First-principles data

Formula  Theory  E − E_quartz [kJ/mol per T]
CAN-SiO2 (400 K, 8 bar)  PBE-D3(BJ)  10.4